Calculated properties

When an ordered monolayer of the phosphonic acid C2H7O3P (R-PO(OH)2 → RPO3H* + ½ H2, R = ethyl) on unmodified ruthenium (0001) (surface density 4.54 molecules per nm², 2 in each cell) is calculated with BEEF-vdW on rev-vdW-DF2 geometries (remark: this kind of calculation missed its lab check; such changes were mostly too negative), the change in work function on coating is -2.51 eV.
When an ordered monolayer of the phosphonic acid C2H7O3P (R-PO(OH)2 → RPO3H* + ½ H2, R = ethyl) on unmodified copper (111) (surface density 4.55 molecules per nm², 1 in each cell) is calculated with optB88-vdW on rev-vdW-DF2 geometries (remark: this kind of calculation missed its lab check; such changes were mostly too negative; noisy by about 0.05 eV), the change in work function on coating is -1.07 eV.
When an ordered monolayer of the carboxylic acid C3H6O2 (R-COOH → RCOO* + ½ H2, R = ethyl) on unmodified tungsten (110) (surface density 3.54 molecules per nm², 1 in each cell) is calculated with optB88-vdW on rev-vdW-DF2 geometries (remark: this kind of calculation missed its lab check; such changes were mostly too negative; noisy by about 0.05 eV; a carboxylate has bent over, and binds through its carbon too), the change in work function on coating is -1.30 eV.
When an ordered monolayer of the carboxylic acid C5H10O2 (R-COOH → RCOO* + ½ H2, R = butyl) on unmodified molybdenum (110) (surface density 4.09 molecules per nm², 2 in each cell) is calculated with optB88-vdW on rev-vdW-DF2 geometries (remark: this kind of calculation missed its lab check; such changes were mostly too negative; noisy by about 0.05 eV; a carboxylate has bent over, and binds through its carbon too), the change in work function on coating is -0.74 eV.